formula	space group	functional	result
LaAgAl₄Ge₂	R3̄m	r2SCAN	minimum Ag–Al interatomic distance 2.58 Å; minimum Al–Ge interatomic distance 2.59 Å; minimum La–Ge interatomic distance 3.11 Å
Y₃ZrSb₄	Cmmm	r²SCAN+rVV10	bulk modulus 74 GPa
NbVFe	Amm2	r2SCAN	plasma frequency ωp 1.49 eV; root-mean-square Fermi velocity 1.44 ×10⁵ m/s; resistivity–mean free path product (ρλ) 35.0 ×10⁻¹⁶ Ω m²; lowest free-carrier plasma energy 1.45 eV; largest principal plasma frequency 1.52 eV; best-axis ρλ 32.4 ×10⁻¹⁶ Ω m²
Zr₂Pd₉Au	P4/mmm	r2SCAN	shear modulus μ 70.2 GPa; Young's modulus (Y) 186 GPa; Poisson ratio 0.32; crystallographic density Dx 11.6 g cm⁻³; bulk modulus 177 GPa; universal elastic anisotropy index 0.49
LiCuPu₂S₅	Cmc2₁	r2SCAN	minimum Cu–S interatomic distance 2.33 Å; minimum Li–S interatomic distance 2.37 Å; minimum Pu–S interatomic distance 2.78 Å
PaMnFeP₂	I4̄m2	r2SCAN	plasma frequency ωp 1.57 eV; root-mean-square Fermi velocity 1.83 ×10⁵ m/s; resistivity–mean free path product (ρλ) 37.9 ×10⁻¹⁶ Ω m²; lowest free-carrier plasma energy 1.42 eV; largest principal plasma frequency 1.83 eV; best-axis ρλ 29.4 ×10⁻¹⁶ Ω m²
NiGeF₆	P3̄1c	r²SCAN+U	absolute value of the nuclear quadrupole coupling constant of germanium 2.71 MHz; highest pure quadrupole resonance frequency of germanium 0.452 MHz; principal EFG component Vzz at the F site 16.3 ×10²¹ V/m²; asymmetry parameter of the electric field gradient at F 0.23
YNi₄In₈	I4/mmm	r2SCAN	average Bader volume of Y 17.0 Å³; average Bader volume of Ni 15.0 Å³; average Bader volume of In 20.4 Å³